Calculated properties

- TiZrHf2N4 [P3m1], (11-20) slab, 7.7 Å film: SOGGA (remark: doubtful: it includes the strain energy of another functional's geometry) γ_surf 2.88 J/m2
- Zn4BeS3Te2 [R3m], (11-20) slab, 5.9 Å film: PBEsol γ_surf 0.28 J/m2